Computed values

Formula  Space group  Functional  Remark  Result
tetragonal Ir2InPb  P4/mmm  MS-PBEl  -  density of states within about 0.2 eV of the Fermi level 0.347 states/eV per atom; mean Fermi velocity 7.527 10⁵ m/s
cubic Pd3Zn  Pm-3m  HSE  doubtful  density of states within about 0.2 eV of the Fermi level 0.753 states/eV per atom